amorphous SiO2 with 4.1 F per nm², etch step (*O)2SiF2 + HF(g) + H2O(g) → (*O)SiF3 + *OH + H2O(g) (HF breaking the Si-O back bond, with H2O as the proton's relay; once the site has reacted with 1 HF), at the Si that starts bonded to F at 1.56, F at 1.57, O at 1.60 and O at 1.60 Å, whose 1.60 Å bond breaks, 1.45 nm² cell | HSE06-D3(BJ)//r²SCAN+rVV10 with a ωB97M-V cluster correction (remark: not checked against measurements; one patch of a glass that a learned potential made; one site of one small amorphous model; the surface is metastable, as it has a lower form) | co-adsorption energy of the two reactant molecules (negative if bound) -0.88 eV | relative energy of the separated products (separated reactants = 0) -0.64 eV | E(adsorbed products) − E(separated reactants) -1.14 eV | energy required to desorb the volatile reaction product 0.50 eV